Calculations on a substitutional vanadium impurity at the molybdenum site in ordered TaW$_{0.5}$Mo$_{0.5}$ (Fm$\bar{3}$m) (1 in 8) with r2SCAN yield a lattice constant a of 6.436 Å, a mean distance from the doped site to its 8 nearest neighbours of 2.790 Å and a change in volume per atom of -0.281 %.

With r2SCAN, we obtain for a Ce$_\text{Ti}$ center in epsilon-Ti$_{2}$N (25% Ce) a density of states within about 0.4 eV of the Fermi level of 1.033 states/eV per atom.

With PBEsol, we obtain for a neutral Al$_\text{Y}$ center in YInAlN$_{3}$ (P2$_{1}$) (36-atom cell, from the pure elements) a defect formation energy of 1.25 eV.

With LDA, we obtain for Bi8Te3 (R-3m) a computed gap between filled and empty levels of 0.000 eV.

Calculations on the (110) surface of Pd2AgSn (Fm-3m) (4.5 Å film) with r2SCAN+SOC yield a density of states within about 0.2 eV of the Fermi level of 0.404 states/eV per atom.

Calculations on InGa3PBi3 (Amm2) with PBEsol yield a volume of 29.9 Å³/atom.

Calculations on Ta$_{2}$Nb$_{10}$Sn$_{3}$As (Pmmm) with optB88-vdW yield a density of states within about 0.4 eV of the Fermi level of 1.016 states/eV per atom.

With r2SCAN, we obtain for a neutral V$_\text{In}$ center (site 2 of 4) in ordered In$_{0.625}$Al$_{0.375}$N (Pm) (32-atom cell, from the pure elements) a defect formation energy of 6.19 eV.

With PBEsol, we obtain for the Ir$_{5}$Pt(110) surface (P4/mmm) (5.8 Å film) a work function of 5.55 eV.

With MACE-MPA-0 (machine-learned potential), we obtain for the Sc$_{5}$Ag$_{4}$Zn(101) surface (P4/mmm) (9.9 Å film) a surface energy of 1.34 J/m2.

Calculations on Mo2GaC MAX phase (P63/mmc) with PBEsol yield a density of states within about 0.4 eV of the Fermi level of 0.573 states/eV per atom.

With LDA, we obtain for the (0001) surface of Ti3W4 (R-3m) (19.0 Å film) a density of states within about 0.2 eV of the Fermi level of 0.955 states/eV per atom.

Calculations on the In$_{3}$Se$_{2}$S$_{2}$(001) surface (C2/m) (19.9 Å film) with PBEsol+D3(BJ) yield a computed band gap of 0.00 eV.

With WC, we obtain for Pb$_{3}$SnSe$_{3}$Te (P4mm) (remark: doubtful: it includes the strain energy of another functional's geometry) an energy of formation of -0.50 eV/atom.

Calculations on a neutral V$_\text{Ru}$ center in CaRuGa$_{2}$ (R$\bar{3}$m) (32-atom cell) with PBEsol yield a density of states within about 0.4 eV of the Fermi level of 0.508 states/eV per atom.

Calculations on the BaSrCdPBi(100) surface (Cmc2$_{1}$) (9.2 Å film) with LDA yield an electron affinity of 3.31 eV.

With HISS, we obtain for U$_{2}$N$_{3}$ (P$\bar{3}$m1) a largest spin moment on one atom of 1.322 μB.

With PBEsol, we obtain for a Bi$_\text{Se}$ center in MgCd$_{2}$S$_{2}$Se (Imm2) (1 in 5) (remark: doubtful) a computed widest gap near the Fermi level of 0.319 eV.

With PBEsol, we obtain for a neutral V$_\text{Co}$ center in YMnCo$_{4}$ (F$\bar{4}$3m) (24-atom cell) (remark: doubtful) a net spin moment of the cell of 35.88 μB.

With r2SCAN+rVV10, we obtain for a S$_\text{Te}$ center in a sheet of ScTeI (1 in 12) a computed widest gap near the Fermi level of 1.178 eV and a computed gap between filled and empty levels of 1.178 eV.

With PBEsol, we obtain for the LaSe$_{2}$(001) surface (P2$_{1}$/c) (4.2 Å film) a surface energy of 0.58 J/m2.

Calculations on a neutral Ga$_\text{In}$ center (site 1 of 2) in ordered In$_{0.25}$Ga$_{0.375}$Al$_{0.375}$Sb (P1) (32-atom cell, from the pure elements) with PBEsol yield a defect formation energy of -0.11 eV.

With r2SCAN+rVV10, we obtain for a substitutional vanadium impurity at the titanium site (site 2 of 2) in Ni3Ti-type TiPd$_{3}$ (1 in 12) (remark: doubtful: the run may have ended in a false, metastable or unconverged electronic or spin state) a density of states within about 0.4 eV of the Fermi level of 0.352 states/eV per atom, a spin polarisation near the Fermi level of 25.30 %, a net spin moment of the cell of 2.514 μB and a largest spin moment on one atom of 2.117 μB.

With WC, we obtain for Pb7S5Se2 (P-1) (remark: doubtful) a mean electron mass of 0.13 m_e.

With r2SCAN+rVV10+SOC, we obtain for a two-dimensional (2D) nanosheet of LaTlI (P$\bar{3}$m1) (1 layer) an electron affinity of 3.50 eV.

With HSE06, we obtain for a neutral Al$_\text{Ti}$ center in TiMo$_{5}$Al$_{2}$ (P$\bar{4}$m2) (32-atom cell) a density of states within about 0.4 eV of the Fermi level of 0.418 states/eV per atom.

With HSE06, we obtain for a neutral V$_\text{Hf}$ center (13-fold site) in Hf$_{4}$O (R$\bar{3}$) (30-atom cell) a computed gap between filled and empty levels of 0.000 eV.

With HSE06, we obtain for the (001) surface of Ru6Al5P (Immm) (6.3 Å film) a computed band gap of 0.00 eV.

Calculations on Te substituting for Se (3-fold site) in laitakarite (Bi4Se3) (R-3m) (1 in 12) with r2SCAN+D3(BJ)-ATM+SOC yield a substitution energy of 0.28 eV.

With LDA, we obtain for a neutral V$_\text{Mg}$ center (site 5 of 5) in Mg$_{12}$InSn$_{3}$ (P4/mmm) (32-atom cell) (remark: doubtful) a density of states within about 0.4 eV of the Fermi level of 0.373 states/eV per atom.

With AM05, we obtain for Ti$_{2}$NiB$_{2}$ (P4/mbm) a density of states within about 0.4 eV of the Fermi level of 0.615 states/eV per atom.

With vdW-DF-C09, we obtain for a Sc$_\text{Ca}$ center in ordered Sr$_{0.5}$Ca$_{0.5}$Si$_{2}$ (P$\bar{3}$m1) (1 in 4) a substitution energy of 0.41 eV.